LiOH [P4/nmm], uniaxially strained by +0.75% along [100] by DFT (LDA) → mean electronic dielectric constant ε∞ 2.425, long-wavelength refractive index n∞ averaged over polarisation directions 1.557; vs observed: unstrained LiOH (P4/nmm): refractive index = 1.464